First-principles data

## vanadium oxytrifluoride (VOF3) (Cm)
r2SCAN+rVV10 results
mean Bader charge (V): 2.46 e
mean Bader charge (O): -0.73 e
mean Bader charge (F): -0.58 e

## CsPbMn2Cl8 (P-3)
r2SCAN+U+rVV10 results
mean Bader charge (Cs): 0.89 e
mean Bader charge (Pb): 1.45 e
mean Bader charge (Mn): 1.43 e
mean Bader charge (Cl): -0.65 e

## Ca3CdBr6Cl2 (C2/m)
r2SCAN+rVV10 results
mean Bader charge (Ca): 1.58 e
mean Bader charge (Cd): 1.10 e
mean Bader charge (Br): -0.70 e
mean Bader charge (Cl): -0.82 e

## BaCaAg17 (R3m)
r²SCAN results
mean Bader charge (Ba): 1.30 e
mean Bader charge (Ca): 1.47 e
mean Bader charge (Ag): -0.16 e

## HfV14W (Cmmm)
r²SCAN results
mean Bader charge (Hf): 0.58 e
mean Bader charge (V): 0.07 e
mean Bader charge (W): -1.56 e

## Au2Zn2Al (Pmmn)
r²SCAN results
mean Bader charge (Au): -1.40 e
mean Bader charge (Zn): 0.50 e
mean Bader charge (Al): 1.81 e

## zirconium(IV) nitride (Zr3N4) (R-3m)
r²SCAN results
mean Bader charge (Zr): 2.35 e
mean Bader charge (N): -1.76 e

## C18H32CdN6O6S2 (P-1)
r2SCAN+rVV10 results
mean Bader charge (N): -1.14 e
mean Bader charge (H): 0.16 e
mean Bader charge (Cd): 1.20 e
mean Bader charge (C): 0.11 e
mean Bader charge (O): -1.41 e
mean Bader charge (S): 3.41 e

## α-rubidium azide
r²SCAN results
mean Bader charge (Rb): 0.87 e
mean Bader charge (N): -0.29 e

## calcium tellurate (CaTeO4) (Pbcn)
r²SCAN results
mean Bader charge (Ca): 1.67 e
mean Bader charge (Te): 3.40 e
mean Bader charge (O): -1.27 e

## K5SnSb3 (P21/c)
r2SCAN+rVV10 results
mean Bader charge (K): 0.74 e
mean Bader charge (Sn): 0.26 e
mean Bader charge (Sb): -1.33 e

## Cu2RuO5 (P4mm)
r2SCAN+rVV10 results
mean Bader charge (Cu): 1.19 e
mean Bader charge (Ru): 2.09 e
mean Bader charge (O): -0.89 e